DFT results

Formula & Space group & Case & Theory & Remark & Result & lab value \\
\hline
Ru$_{5}$Ir$_{3}$B$_{4}$ & P-6m2, hexagonal & - & r2SCAN & - & formation energy -0.21 eV/atom & - \\
WS$_{2}$–MoS$_{2}$ alloy (5% MoS$_{2}$) doped with Nb to 10^20.6 cm⁻³ and grown at 1100 °C at anion share 0.87 & - & - & HSE06 defect energies with mass action & in holes, at the solubility limit & log10 of the doping limit in cm⁻³ 20.70 & - \\
Cs$_{2}$Ge$_{2}$O$_{3}$ & Pnma, orthorhombic & - & r2SCAN & - & mass per unit volume 4.61 g cm⁻³; ΔE vs. competing phases 29 meV atom⁻¹; cohesive energy per atom 4.11 eV/atom & - \\
Ba(OH)I & Pnma & - & r2SCAN+rVV10 & - & position of the hole polaron level relative to the valence band edge 1.69 eV; self-trapping energy of the hole polaron 0.57 eV & - \\
Y$_{2}$Ge$_{3}$Cl$_{12}$ & P-3, trigonal & (0001) facet & r2SCAN+D4 & - & ionisation energy 5.63 eV & - \\
lanthanum oxybromide & P4/nmm, tetragonal & - & r2SCAN & - & formation energy -3.31 eV/atom & - \\
Ca$_{3}$SbAs & Pnma, orthorhombic & - & r2SCAN & - & magnetic moment per atom 0.00 μ_B/atom & - \\
Pd2GaAl & P21 & (10-1) surface & RPBE & - & hydrogen adsorption energy calculated with the RPBE functional -0.06 eV; energy of adsorption of CO (GGA-RPBE) -0.70 eV; DFT-RPBE adsorption energy of atomic hydrogen minus that of CO 0.63 eV & - \\
KYNi$_{4}$Ge$_{4}$ & P4/mmm, tetragonal & - & r2SCAN & - & magnetic moment per atom 0.00 μ_B/atom & - \\
SrAl$_{2}$ & Imma, orthorhombic & $\mathrm{H_{i}}$ & r2SCAN & - & binding energy (BE) of one additional H atom 0.23 eV; lattice volume expansion due to a single hydrogen interstitial 4.2 Å³; change in the cell's net magnetic moment due to a single hydrogen interstitial 0.00 μ_B & - \\
Au$_{5}$Ga & P6$_{3}$/mcm, hexagonal & (21-30) facet & r2SCAN & - & surface energy 0.75 J m⁻² & - \\
gallium(III) phosphide & - & - & HSE06 & - & theoretical VBM–CBM gap 2.28 eV & band gap = 2.25 eV (zincblende, 300 K) \\
Al2O3: α-Al2O3 with 1 Hf added, and 1 Al and 2 O removed, in charge state +1, structure 85e2d2 & - & - & our DFT code (PBEsol) & - & ΔE vs. initial structure -0.15 eV & - \\
bismuth trichloride & Pnma, orthorhombic & $\mathrm{Pb_{Bi}}$ & the study of a defect (r2SCAN+rVV10, against HSE06's band edges, with one trapped carrier's self-interaction removed) & - & defect formation energy at mid-gap under the most favorable growth conditions 0.58 eV & - \\
HF with O=C(O)C(F)(F)C(F)(F)F, 225 °C, 1000 Pa & - & - & B3LYP-D3(BJ) & the pressure is the additive's, beside 1,000 Pa of HF & E$_{TS}$ with helper on nitride -0.48 eV; transition state energy on oxide with the additive 0.25 eV & - \\
VO(BO3) & P3 & - & r2SCAN & - & formation energy -2.44 eV/atom & - \\
SrAl$_{2}$H$_{2}$ & P-3m1, trigonal & (01-11) facet & r2SCAN+rVV10 & - & vacuum work function 3.73 eV & - \\
Pd$_{3}$Ag-covered Ru(0001) subjected to +2% strain at T = 200 °C & - & - & VASP (RPBE) & - & d-band centre (ε$_{d}$) -1.99 eV; lowest swap energy with the first subsurface layer 1.59 eV; vibrational frequency of the C–O stretch of CO on the atop site 2052 cm-1; fractional coverage of CO 0.19 ML & - \\
ThZnPN & P3m1 & - & HSE06+D3 & - & magnetic moment per atom 0.00 μ_B/atom & - \\
barium hexafluorozirconate & Cmme, orthorhombic & - & r2SCAN, with faces that a learned potential relaxed and DFT didn't & - & E$_{form}$ of a 5 nm particle from MLFF-relaxed slabs not re-relaxed in DFT -4.104 eV/atom & - \\
Ta$_{4}$N$_{5}$ & I4/m, tetragonal & - & r2SCAN & - & atomic volume 11.2 A^3/atom & - \\
Ga-doped Ge (10^20.4 cm⁻³) grown at 900 °C & - & - & our DFT code (r2SCAN) & in holes, at the solubility limit & log10 of the doping limit in cm⁻³ 20.94 & - \\
RaWS$_{4}$ & I-4, tetragonal & - & r2SCAN+rVV10 & - & formation energy -1.25 eV/atom & - \\
CaPt & Pm-3m, cubic & (211) facet & r2SCAN+rVV10 & - & vacuum work function 3.22 eV & - \\